HSE06 ΔSCF on r2SCAN+rVV10 geometries run on surface-hydroxylated (0001) α-Al2O3 (areal density of bridging OH = 15.3 nm⁻²), Si atom (in ClHSi; bonded to H and Cl, and to 2 O of the surface) of the adsorbed product of the step O-H* + O-SiHCl2* → (O)2SiHCl* + HCl (earlier: SiHCl3 binds at O-H and loses Cl as HCl), adsorption density 0.73 nm⁻² (remark: not checked against measurements; the product may have lower forms) finished: Si 2p3/2 core-level binding energy shift ΔE_B referenced to Si coordinated by H and 3 Cl in the free SiHCl3 molecule = -3.51 eV